DFT results

| Compound | Symmetry | Theory | Computed E$_{g}$ [eV] |
|---|---|---|---|
| monoclinic AlSbO$_{4}$ (aluminum antimonate) | P2/c, No. 13 | HSE06 | 4.18 |